First-principles data

Zr2Zn3Ge (space group Pmm2, no. 25) by r2SCAN meta-GGA (remark: without LO-TO splitting) -> highest phonon wavenumber at q = 0 (without LO–TO splitting) 274 1/cm